{"formula": "dissociation of adsorbed Ti(CH3CH(CH3)O)4 into adsorbed Ti(CH3CH(CH3)O)3 and adsorbed CH3CH(CH3)O on Ti5Si3(0001) with Si/Ti termination", "xc": "harmonic transition-state theory on RPBE//rev-vdW-DF2", "remark": "the program warned about an electronic state", "log10 k_fwd (s⁻¹) at 200 °C": 6.2, "log10 k_fwd (s⁻¹) at 300 °C": 7.4, "log10 k_fwd (s⁻¹) at 400 °C": 8.2, "log₁₀(k_−1/s⁻¹), reverse step, per site with θ = 1 for each reacting adsorbate, T = 300 °C": -4.5, "log10 of the reactive sticking probability at 300 °C": -7.6}